CH2CHOH adsorbed on the Ru (0001) facet / optB88-vdW//rev-vdW-DF2 (remark: the same calculation in rev-vdW-DF2 missed its lab check on binding energies) / Gibbs adsorption energy within the harmonic approximation at 200 °C and 10 Pa: -0.10 eV / Gibbs adsorption energy within the harmonic approximation at 300 °C and 10 Pa: 0.18 eV / Gibbs adsorption energy within the harmonic approximation at 400 °C and 10 Pa: 0.45 eV
AlF3 adsorbed on the Rh (111) facet / optB88-vdW//rev-vdW-DF2 (remark: the same calculation in rev-vdW-DF2 missed its lab check on binding energies) / Gibbs adsorption energy within the harmonic approximation at 200 °C and 10 Pa: -0.13 eV / Gibbs adsorption energy within the harmonic approximation at 300 °C and 10 Pa: 0.11 eV / Gibbs adsorption energy within the harmonic approximation at 400 °C and 10 Pa: 0.34 eV
AlCl adsorbed on the Mo (111) facet / optB88-vdW//rev-vdW-DF2 (remark: the same calculation in rev-vdW-DF2 missed its lab check on binding energies; some starts fell apart, so it may be short-lived) / Gibbs adsorption energy within the harmonic approximation at 200 °C and 10 Pa: -2.20 eV / Gibbs adsorption energy within the harmonic approximation at 300 °C and 10 Pa: -1.96 eV / Gibbs adsorption energy within the harmonic approximation at 400 °C and 10 Pa: -1.72 eV
AlF2I adsorbate on the Al/Ir-terminated IrAl(110) facet / r2SCAN+rVV10//rev-vdW-DF2 (remark: the same calculation in rev-vdW-DF2 missed its lab check on binding energies; a pose with a barely broken bond is lower; some starts fell apart, so it may be short-lived) / Gibbs adsorption energy within the harmonic approximation at 200 °C and 10 Pa: -1.60 eV / Gibbs adsorption energy within the harmonic approximation at 300 °C and 10 Pa: -1.33 eV / Gibbs adsorption energy within the harmonic approximation at 400 °C and 10 Pa: -1.06 eV
SiF2 adsorbed on Si-terminated C54-TiSi2(111) / RPBE//rev-vdW-DF2 (remark: the same calculation in rev-vdW-DF2 missed its lab check on binding energies) / Gibbs adsorption energy within the harmonic approximation at 200 °C and 10 Pa: 0.04 eV / Gibbs adsorption energy within the harmonic approximation at 300 °C and 10 Pa: 0.29 eV / Gibbs adsorption energy within the harmonic approximation at 400 °C and 10 Pa: 0.53 eV
CH3CH2CH3* on Si-terminated TiSi(210) (cell axes b < c < a) / rev-vdW-DF2 (remark: this method missed its lab check on binding energies) / Gibbs adsorption energy within the harmonic approximation at 200 °C and 10 Pa: 0.68 eV / Gibbs adsorption energy within the harmonic approximation at 300 °C and 10 Pa: 0.90 eV / Gibbs adsorption energy within the harmonic approximation at 400 °C and 10 Pa: 1.12 eV
AlCl2I adsorbate on the Al/Rh-terminated RhAl(110) facet / rev-vdW-DF2 (remark: this method missed its lab check on binding energies; a pose with a barely broken bond is lower; some starts fell apart, so it may be short-lived) / Gibbs adsorption energy within the harmonic approximation at 200 °C and 10 Pa: -1.10 eV / Gibbs adsorption energy within the harmonic approximation at 300 °C and 10 Pa: -0.84 eV / Gibbs adsorption energy within the harmonic approximation at 400 °C and 10 Pa: -0.59 eV
CH2CCH2 adsorbed on the Ir (211) facet / r2SCAN+rVV10//rev-vdW-DF2 (remark: the same calculation in rev-vdW-DF2 missed its lab check on binding energies) / Gibbs adsorption energy within the harmonic approximation at 200 °C and 10 Pa: -1.97 eV / Gibbs adsorption energy within the harmonic approximation at 300 °C and 10 Pa: -1.69 eV / Gibbs adsorption energy within the harmonic approximation at 400 °C and 10 Pa: -1.41 eV
WOF3 adsorbed on W(110) / r2SCAN+rVV10//rev-vdW-DF2 (remark: the same calculation in rev-vdW-DF2 missed its lab check on binding energies) / Gibbs adsorption energy within the harmonic approximation at 200 °C and 10 Pa: -3.52 eV / Gibbs adsorption energy within the harmonic approximation at 300 °C and 10 Pa: -3.21 eV / Gibbs adsorption energy within the harmonic approximation at 400 °C and 10 Pa: -2.91 eV
adsorbed HCp on the (111) surface of NiSi terminated by both nickel and silicon / rev-vdW-DF2 (remark: this method missed its lab check on binding energies) / Gibbs adsorption energy within the harmonic approximation at 200 °C and 10 Pa: -0.51 eV / Gibbs adsorption energy within the harmonic approximation at 300 °C and 10 Pa: -0.21 eV / Gibbs adsorption energy within the harmonic approximation at 400 °C and 10 Pa: 0.09 eV
CH3NH2 adsorbed on Si-terminated tetragonal WSi2(112) / rev-vdW-DF2 (remark: this method missed its lab check on binding energies) / Gibbs adsorption energy within the harmonic approximation at 200 °C and 10 Pa: -0.01 eV / Gibbs adsorption energy within the harmonic approximation at 300 °C and 10 Pa: 0.23 eV / Gibbs adsorption energy within the harmonic approximation at 400 °C and 10 Pa: 0.48 eV
CH2CHCHCCH2 adsorbed on Si-terminated PtSi(011) (axes b < a < c) / r2SCAN+rVV10//rev-vdW-DF2 (remark: the same calculation in rev-vdW-DF2 missed its lab check on binding energies) / Gibbs adsorption energy within the harmonic approximation at 200 °C and 10 Pa: -1.90 eV / Gibbs adsorption energy within the harmonic approximation at 300 °C and 10 Pa: -1.61 eV / Gibbs adsorption energy within the harmonic approximation at 400 °C and 10 Pa: -1.32 eV
Al(CH3O)(CH3)2 surface species on an Al3Ta(110) slab with aluminum termination / rev-vdW-DF2 (remark: this method missed its lab check on binding energies) / Gibbs adsorption energy within the harmonic approximation at 200 °C and 10 Pa: -0.53 eV / Gibbs adsorption energy within the harmonic approximation at 300 °C and 10 Pa: -0.23 eV / Gibbs adsorption energy within the harmonic approximation at 400 °C and 10 Pa: 0.06 eV
H2* on the Si-terminated hexagonal MoSi2(10-11) surface / optB88-vdW//rev-vdW-DF2 (remark: the same calculation in rev-vdW-DF2 missed its lab check on binding energies) / Gibbs adsorption energy within the harmonic approximation at 200 °C and 10 Pa: 0.60 eV / Gibbs adsorption energy within the harmonic approximation at 300 °C and 10 Pa: 0.73 eV / Gibbs adsorption energy within the harmonic approximation at 400 °C and 10 Pa: 0.86 eV
O2 adsorbed on Si-terminated HfSi(210) (axes b < c < a) / rev-vdW-DF2 (remark: this method missed its lab check on binding energies; some starts fell apart, so it may be short-lived) / Gibbs adsorption energy within the harmonic approximation at 200 °C and 10 Pa: -1.69 eV / Gibbs adsorption energy within the harmonic approximation at 300 °C and 10 Pa: -1.45 eV / Gibbs adsorption energy within the harmonic approximation at 400 °C and 10 Pa: -1.21 eV
CuI adsorbed on the Cu (111) facet / RPBE//rev-vdW-DF2 (remark: the same calculation in rev-vdW-DF2 missed its lab check on binding energies) / Gibbs adsorption energy within the harmonic approximation at 200 °C and 10 Pa: -0.53 eV / Gibbs adsorption energy within the harmonic approximation at 300 °C and 10 Pa: -0.29 eV / Gibbs adsorption energy within the harmonic approximation at 400 °C and 10 Pa: -0.05 eV
CH2CHCCH adsorbate on the Co/Si-terminated CoSi2(110) facet / r2SCAN+rVV10//rev-vdW-DF2 (remark: the same calculation in rev-vdW-DF2 missed its lab check on binding energies) / Gibbs adsorption energy within the harmonic approximation at 200 °C and 10 Pa: -1.61 eV / Gibbs adsorption energy within the harmonic approximation at 300 °C and 10 Pa: -1.30 eV / Gibbs adsorption energy within the harmonic approximation at 400 °C and 10 Pa: -1.00 eV
Al(CH3CH(CH2)CH3)2Cl/Al3Ti(110) (Al-terminated) / rev-vdW-DF2 (remark: this method missed its lab check on binding energies; some starts fell apart, so it may be short-lived) / Gibbs adsorption energy within the harmonic approximation at 200 °C and 10 Pa: -0.01 eV / Gibbs adsorption energy within the harmonic approximation at 300 °C and 10 Pa: 0.29 eV / Gibbs adsorption energy within the harmonic approximation at 400 °C and 10 Pa: 0.59 eV